First-principles data

Q: What does r²SCAN+rVV10 give for C₉H₁₅NO₄ (P-1)?
A: The mean C Bader volume is 7.8 Å³, the mean H Bader volume is 5.9 Å³, the mean O Bader volume is 15.9 Å³ and the mean N Bader volume is 8.5 Å³.

Q: What does r²SCAN+rVV10 give for cesium potassium hydride (Cs₂K₃H₅) (C2/m)?
A: The mean Cs Bader volume is 42.3 Å³, the mean K Bader volume is 24.2 Å³ and the mean H Bader volume is 20.3 Å³.

Q: What does DFT (r2SCAN) give for Hf₂CuAl₃ intermetallic (P6₃/mmc)?
A: The mean Hf Bader volume is 16.9 Å³, the mean Cu Bader volume is 19.8 Å³ and the mean Al Bader volume is 14.9 Å³.

Task: estimate the DFT (r2SCAN) result for NiPdPtIn intermetallic (F-43m).
Answer: mean Ni Bader volume 11.5 Å³, mean Pd Bader volume 16.3 Å³, mean Pt Bader volume 19.4 Å³ and mean In Bader volume 13.7 Å³

Q: What does DFT (r2SCAN) give for La₂RhGa₃ intermetallic (Cm)?
A: The mean La Bader volume is 23.4 Å³, the mean Rh Bader volume is 24.1 Å³ and the mean Ga Bader volume is 21.3 Å³.

Task: estimate the DFT (r2SCAN) result for Y₃CP (Cmcm).
Answer: mean Y Bader volume 17.2 Å³, mean C Bader volume 21.2 Å³ and mean P Bader volume 31.7 Å³

Q: What does DFT (r2SCAN) give for MnPt₃Al intermetallic (C2/c)?
A: The mean Mn Bader volume is 9.6 Å³, the mean Pt Bader volume is 19.6 Å³ and the mean Al Bader volume is 5.2 Å³.

Task: estimate the r²SCAN+rVV10 result for Ac6MnGe2S14 (P3).
Answer: mean Mn Bader volume 12.1 Å³, mean Ac Bader volume 23.9 Å³, mean Ge Bader volume 12.2 Å³ and mean S Bader volume 28.8 Å³

Task: estimate the r²SCAN+rVV10 result for C14H40N12O12Pt2 (P-1).
Answer: mean Pt Bader volume 22.4 Å³, mean C Bader volume 7.7 Å³, mean O Bader volume 16.2 Å³, mean N Bader volume 9.1 Å³ and mean H Bader volume 5.0 Å³

Task: estimate the DFT (r2SCAN) result for CaCuSF (P4/nmm).
Answer: mean Ca Bader volume 11.9 Å³, mean Cu Bader volume 12.3 Å³, mean S Bader volume 23.3 Å³ and mean F Bader volume 12.5 Å³

Q: What does DFT (r2SCAN) give for lithium palladium fluoride (LiPdF₆) (R-3)?
A: The mean Li Bader volume is 2.9 Å³, the mean Pd Bader volume is 9.6 Å³ and the mean F Bader volume is 13.4 Å³.

Q: What does DFT (r2SCAN) give for Ni₄Pd intermetallic (Immm)?
A: The mean Ni Bader volume is 10.7 Å³ and the mean Pd Bader volume is 14.6 Å³.